Simulation summary

SiP2O6F2 (P-3, no. 147) / rev-vdW-DF2 / formation energy -2.55 eV/atom
RaSrCaFeS6 (F-43m) / HSE06 hybrid DFT / net spin moment 0.40 Bohr magnetons per atom
L12 Ru3Nb, ε_[110] = +1.2%, uniaxial / PET-OMat-S (machine-learned potential) / strain-induced change in total energy 2.006 meV per atom / uniaxial stress (tension positive) 3.544 GPa
Pt2SrB2 (Fddd, no. 70) / PET-OMat-S (machine-learned potential) / B_0 139 GPa
Zn5HgSe2Te4 (P3m1, no. 156) / r2SCAN meta-GGA / m_e* 0.09 m₀
TiGe (P213) / rMS-RPBEl / DOS near E_F (about ±0.2 eV) 0.901 states/eV per atom
Al2ZnSiN4 (I-42m, no. 121) / r2SCAN meta-GGA / formation energy -1.26 eV/atom
Mg3HgZn3S7 (R3m) / GGA-PBEsol / formation energy -0.96 eV/atom
RbRhSe2 (R-3m) / r2SCAN meta-GGA / c13 35.56 GPa / c33 78.08 GPa / c44 30.85 GPa / Voigt-Reuss-Hill Poisson ratio ν_VRH 0.271 / longitudinal sound speed in the polycrystalline material 4.112 km s⁻¹ / transverse wave speed c_T in a polycrystalline solid 2.305 km s⁻¹
Pd8W (I4/mmm, no. 139), strained +3.6% in shear between [100] and [001] / r2SCAN meta-GGA / DOS near E_F (about ±0.2 eV) 0.697 states/eV per atom / strain-induced change in total energy 6.135 meV per atom / τ 3.653 GPa
Ag2Au6Mn (C2/m, no. 12), (100) biaxial strain, ε = +2.4% / MGGAC / DOS near E_F (about ±0.2 eV) 0.285 states/eV per atom / near-E_F spin polarization -0.36 % / max. atomic spin moment m_s 4.310 Bohr magnetons
TiSrP2O8 (P-3m1, no. 164) / MACE-MPA-0+D3(BJ) (machine-learned potential) / minimum optical phonon frequency ω_min at the Γ point (imaginary modes negative) -86.12 cm^-1